First-principles data

NbWMoS6 (niobium tungsten molybdenum sulfide) [P3m1, no. 156]
functional: rev-vdW-DF2
average DOS within approximately ±0.2 eV of the Fermi level: 0.301 states/eV per atom